ωB97M-V/SMD//B3LYP-D4 with no outer waters gives [Mn(HO2)3(H2O)3]⁻(aq) (distorted octahedral, sextet, ligand bound by 2 O and 1 OH, protonated at O ×2 and coordinated O; ligand, in any protonation state: peroxide) a lowest Wiberg bond order from Mn to the ligand's O of 0.26, a highest Wiberg bond order from Mn to the ligand's O of 0.27, a Wiberg bond order from Mn to the ligand's OH of 0.10, a lowest Mn–OH2 Wiberg bond index of 0.12 and a largest Mn–O(water) Wiberg bond index of 0.14.